First-principles data

We ran DFT (r2SCAN) on Ta2Ni3Ge (P63/mmc) and found that its root-mean-square Fermi velocity is 3.19 10⁵ m/s, its plasma frequency along a is 2.80 eV, its plasma frequency along b is 2.80 eV and its plasma frequency along c is 3.89 eV.

When a (01-12) slab of lithium lanthanum arsenide Li<sub>3</sub>LaAs<sub>2</sub> (P-3m1) is calculated with DFT (r2SCAN), the surface energy is 0.71 J/m².

When the potassium barium bismuth oxide KBaBiO<sub>4</sub> (P4/nmm) is calculated with r2SCAN+rVV10, the net moment is 0.00 μB per atom.

When CaIn2P2 (P63/mmc) (start: r²SCAN) is calculated with G0W0 from r2SCAN, the least direct gap by G0W0 from r2SCAN is 1.34 eV and the excess of the least direct gap over the band gap by G0W0 from r2SCAN is 0.08 eV.

We ran r2SCAN+rVV10 on the (010) surface of BaYAgSe3 (Cmcm) and found that its surface energy is 0.71 J/m².

When Zr4CoCu (I422) is calculated with DFT (r2SCAN), the energy of formation is -0.12 eV per atom.

When Ti4BN2 (P-1) is calculated with DFT (r2SCAN), the volume is 11.1 Å³ per atom.

When a Ti-on-vanadium substitution (Ti<sub>V</sub>) in lanthanum vanadium oxide LaV<sub>3</sub>O<sub>9</sub> (P2<sub>1</sub>/m) is calculated with r2SCAN, against HSE06's band edges, the defect's donor level, below the conduction-band bottom is 2.90 eV, the defect's acceptor level, above the valence-band top is 1.47 eV, the defect's deepest level, from the nearer band edge is 1.47 eV, the peak of the defect's emission is 1.86 eV and the defect's classical barrier to capture is 0.99 eV.

When tetradymite-type Sb<sub>2</sub>Te<sub>2</sub>Se is calculated with the study of doping limits (r2SCAN+rVV10, against HSE06's band edges), the p-type doping limit above the valence-band top is -0.20 eV and the n-type doping limit below the conduction-band bottom is 0.10 eV.

When MoLa<sub>3</sub>Si<sub>6</sub>O<sub>18</sub> (P3) is calculated with DFT (r2SCAN) (remark: the magnetic order is undecided), the largest atomic moment is 1.73 μB, the magnetisation is 0.09 T and the lead of parallel spins over the best other order is 0.0 meV per magnetic atom.

We ran r2SCAN+rVV10 on a (110) slab of ScPtBi intermetallic (F-43m) and found that its work function is 3.90 eV.

We ran an optimally tuned hybrid (PBE-based) on beta-NaFeO2-type lithium gallium selenide and found that its tuned share of exact exchange at short range is 36.4 % and its spread of the Wannier function that it's tuned on is 2.36 Å².